Calculations on trigonal Tl2Ca3(CN2)4 (space group P-3m1, no. 164) with r2SCAN+rVV10 yield a formation energy of -0.7 eV atom⁻¹.
Calculations on cubic CsBaSb (space group F-43m, no. 216) with r2SCAN+rVV10 yield a formation energy of -0.9 eV atom⁻¹.
Calculations on hexagonal RbLiBeF4 (space group P63, no. 173) with DFT (r2SCAN) yield a formation energy of -3.3 eV atom⁻¹.
Calculations on calcite-type vanadium(III) borate with DFT (r2SCAN) yield a formation energy of -2.6 eV atom⁻¹.
Calculations on double perovskite Lu2NiMnO6 with DFT (r2SCAN) yield a formation energy of -2.8 eV atom⁻¹.
With DFT (PBE), we obtain for hexagonal LiSr2Mg2N3 (space group P63/mmc, no. 194) a formation energy of -0.6 eV atom⁻¹.
With r2SCAN+rVV10, we obtain for TeOF2 (space group P21) a formation energy of -1.8 eV atom⁻¹.
Calculations on PmAu5Zn (space group P4/nmm) with DFT (r2SCAN) yield a formation energy of -0.5 eV atom⁻¹.
With DFT (r2SCAN), we obtain for tetragonal Mn3P (space group I-4, no. 82) a formation energy of -0.4 eV atom⁻¹.
Calculations on monoclinic PtIn2Se4 (space group C2/m, no. 12) with r2SCAN+rVV10 yield a formation energy of -0.5 eV atom⁻¹.
With DFT (r2SCAN), we obtain for tetragonal Ca4OF6 (space group P42/nmc, no. 137) a formation energy of -4.0 eV atom⁻¹.
With DFT (PBE), we obtain for SiBPO6 (space group P1) a formation energy of -2.4 eV atom⁻¹.
Calculations on tetragonal MnHfN2 (space group I41/amd, no. 141) with DFT (r2SCAN) yield a formation energy of -1.3 eV atom⁻¹.
Calculations on monoclinic Mn5O4F2 (space group C2, no. 5) with r2SCAN+U yield a formation energy of -2.2 eV atom⁻¹.
Experiment gives Rb2UO4 (I4/mmm) a formation enthalpy of -1922.7 kJ/mol, or -2.8468 eV/atom (298.15 K, solution calorimetry). With r2SCAN+U, we obtain for tetragonal rubidium monouranate (space group I4/mmm, no. 139) a formation energy of -2.8 eV atom⁻¹.
Calculations on monoclinic TlSr(NO2)3 (space group Cm, no. 8) with DFT (r2SCAN) yield a formation energy of -0.9 eV atom⁻¹.
With rev-vdW-DF2, we obtain for BrCl3O (space group P21) a formation energy of 0.0 eV atom⁻¹.
Calculations on tetragonal Mg(BF4)Br (space group P42/ncm, no. 138) with DFT (r2SCAN) yield a formation energy of -2.9 eV atom⁻¹.
With r2SCAN+U, we obtain for hexagonal MnFeIn2O6 (space group P-6m2, no. 187) a formation energy of -1.9 eV atom⁻¹.
With DFT (r2SCAN), we obtain for hexagonal LiBaBr3 (space group P-62c, no. 190) a formation energy of -2.2 eV atom⁻¹.
With r2SCAN+U, we obtain for orthorhombic barium monoferrite (space group Pmna, no. 53) a formation energy of -2.1 eV atom⁻¹.
Experiment gives FeMoO4 (phase not stated) a formation enthalpy of -257 kcal/mol (298 K). Calculations on tetragonal ferrous molybdate (space group I41md, no. 109) with DFT (r2SCAN) yield a formation energy of -1.9 eV atom⁻¹.
Calculations on monoclinic FeNbV2O8 (space group P2/m, no. 10) with r2SCAN+U yield a formation energy of -2.4 eV atom⁻¹.
With DFT (PBE), we obtain for cubic KBeAlF6 (space group F-43m, no. 216) a formation energy of -3.1 eV atom⁻¹.
With r2SCAN+U+rVV10, we obtain for monoclinic MnFeO2 (space group C2/m, no. 12) a formation energy of -1.7 eV atom⁻¹.
With r2SCAN+U+rVV10, we obtain for triclinic Cs2Fe2OCl6 (space group P-1, no. 2) a formation energy of -1.6 eV atom⁻¹.
Calculations on GaTiF6 (space group P-1) with r2SCAN+U yield a formation energy of -3.3 eV atom⁻¹.
Experimentally, ZnMoO4 (P-1) has a formation enthalpy of -1139.7 kJ/mol, or -1.9687 eV/atom. Calculations on cubic zinc molybdenum oxide (space group Fd-3m, no. 227) with DFT (r2SCAN) yield a formation energy of -1.9 eV atom⁻¹.
With r2SCAN+D3, we obtain for triclinic S2O3F4 (space group P1, no. 1) a formation energy of -1.5 eV atom⁻¹.
With DFT (r2SCAN), we obtain for tetragonal MnPt2Cu (space group P4/mmm, no. 123) a formation energy of -0.5 eV atom⁻¹.
With DFT (r2SCAN), we obtain for orthorhombic V3GaN (space group Cmcm, no. 63) a formation energy of -0.8 eV atom⁻¹.
With DFT (r2SCAN), we obtain for monoclinic PaO2Cl (space group P21/c, no. 14) a formation energy of -3.3 eV atom⁻¹.